Crystal; Symmetry; Theory; Result
Rb₂B₁₀O₁₄(OH)₄·H₂O; P-1; r2SCAN meta-GGA; "4p-projected electron count per Rb site in the occupied bands 6.0; occupied Rb 4p band center relative to the valence band maximum -7.74 eV; 1s-projected electron count per H site in the occupied bands 0.4; occupied H 1s band center relative to the valence band maximum -6.20 eV; 2p-projected electron count per B site in the occupied bands 1.1; occupied B 2p band center relative to the valence band maximum -4.63 eV"
Na2LiB5P2O14; P21/m; r2SCAN meta-GGA; "2p-projected electron count per B site in the occupied bands 1.1; occupied B 2p band center relative to the valence band maximum -5.57 eV; 3p-projected electron count per P site in the occupied bands 1.1; occupied P 3p band center relative to the valence band maximum -5.46 eV; 2p-projected electron count per O site in the occupied bands 5.0; occupied O 2p band center relative to the valence band maximum -3.09 eV"
Bi₂Na₂RbCs₃; P3m1; r2SCAN+rVV10; "6p-projected electron count per Bi site in the occupied bands 4.7; occupied Bi 6p band center relative to the valence band maximum -0.41 eV"
BaGeS₂; Pmc2₁; r2SCAN+rVV10; "5p-projected electron count per Ba site in the occupied bands 6.0; occupied Ba 5p band center relative to the valence band maximum -12.14 eV; 4s-projected electron count per Ge site in the occupied bands 1.7; occupied Ge 4s band center relative to the valence band maximum -6.92 eV; 4p-projected electron count per Ge site in the occupied bands 2.2; 3p-projected electron count per S site in the occupied bands 4.9"
In2Ga8Al; P4/mmm; r2SCAN meta-GGA; "4p-projected electron count per Ga site in the occupied bands 1.9; normalized first moment of the occupied Ga 4p projected density of states about E_F -3.85 eV; 3p-projected electron count per Al site in the occupied bands 2.0; normalized first moment of the occupied Al 3p projected density of states about E_F -4.29 eV"
AgGaGe2O6; C2/c; r2SCAN meta-GGA; "4s-projected electron count per Ge site in the occupied bands 0.5; occupied Ge 4s band center relative to the valence band maximum -8.93 eV; 4p-projected electron count per Ge site in the occupied bands 1.0; occupied Ge 4p band center relative to the valence band maximum -5.54 eV; 2p-projected electron count per O site in the occupied bands 5.0; occupied O 2p band center relative to the valence band maximum -3.81 eV"
Ga₂Au₃Cs; Pnma; r2SCAN meta-GGA; "5p-projected electron count per Cs site in the occupied bands 6.0; normalized first moment of the occupied Cs 5p projected density of states about E_F -9.66 eV; 5d-projected electron count per Au site in the occupied bands 9.7; normalized first moment of the occupied Au 5d projected density of states about E_F -4.73 eV; 4s-projected electron count per Ga site in the occupied bands 1.3; normalized first moment of the occupied Ga 4s projected density of states about E_F -6.75 eV"
SnSc₄SiC₂; P-6m2; r2SCAN meta-GGA; "2p-projected electron count per C site in the occupied bands 3.5; normalized first moment of the occupied C 2p projected density of states about E_F -1.98 eV"
Hf2AsP; R3m; r2SCAN meta-GGA; "5d-projected electron count per Hf site in the occupied bands 3.1; normalized first moment of the occupied Hf 5d projected density of states about E_F -3.53 eV; 4s-projected electron count per As site in the occupied bands 1.5; normalized first moment of the occupied As 4s projected density of states about E_F -11.65 eV; 4p-projected electron count per As site in the occupied bands 3.8; normalized first moment of the occupied As 4p projected density of states about E_F -3.61 eV"
NpRbO₄; P2₁/c; r2SCAN meta-GGA; "4p-projected electron count per Rb site in the occupied bands 6.0; occupied Rb 4p band center relative to the valence band maximum -8.94 eV; 6d-projected electron count per Np site in the occupied bands 1.7; occupied Np 6d band center relative to the valence band maximum -3.38 eV; 5f-projected electron count per Np site in the occupied bands 3.6; occupied Np 5f band center relative to the valence band maximum -1.99 eV"
C₄H₁₄N₂O₇S₂Zn; P-1; r2SCAN+rVV10; "2p-projected electron count per N site in the occupied bands 3.4; occupied N 2p band center relative to the valence band maximum -7.66 eV; 1s-projected electron count per H site in the occupied bands 0.5; occupied H 1s band center relative to the valence band maximum -6.57 eV; 3d-projected electron count per Zn site in the occupied bands 9.9; occupied Zn 3d band center relative to the valence band maximum -4.84 eV"
La₃O₃Se; R-3; r2SCAN meta-GGA; "4p-projected electron count per Se site in the occupied bands 4.6; occupied Se 4p band center relative to the valence band maximum -3.67 eV"
ZnPt₆Y₂B; R-3m; r2SCAN meta-GGA; "2p-projected electron count per B site in the occupied bands 2.7; normalized first moment of the occupied B 2p projected density of states about E_F -5.29 eV"
Pt₃Mg₂La₃; P6₃/mcm; r2SCAN meta-GGA; "5d-projected electron count per La site in the occupied bands 2.3; normalized first moment of the occupied La 5d projected density of states about E_F -2.43 eV; 4f-projected electron count per La site in the occupied bands 0.2; normalized first moment of the occupied La 4f projected density of states about E_F -2.28 eV; 5d-projected electron count per Pt site in the occupied bands 9.0; normalized first moment of the occupied Pt 5d projected density of states about E_F -3.39 eV"
Au₂Pd₃Sc; Cmmm; r2SCAN meta-GGA; "3d-projected electron count per Sc site in the occupied bands 1.7; normalized first moment of the occupied Sc 3d projected density of states about E_F -3.05 eV; 4d-projected electron count per Pd site in the occupied bands 9.4; normalized first moment of the occupied Pd 4d projected density of states about E_F -2.73 eV; 5d-projected electron count per Au site in the occupied bands 9.7; normalized first moment of the occupied Au 5d projected density of states about E_F -4.55 eV"
U₂CdTl₂Se₆; C2/m; r2SCAN+rVV10; "6s-projected electron count per Tl site in the occupied bands 1.9; normalized first moment of the occupied Tl 6s projected density of states about E_F -5.08 eV; 6p-projected electron count per Tl site in the occupied bands 0.9; 4d-projected electron count per Cd site in the occupied bands 10; normalized first moment of the occupied Cd 4d projected density of states about E_F -9.08 eV; 6d-projected electron count per U site in the occupied bands 2.4"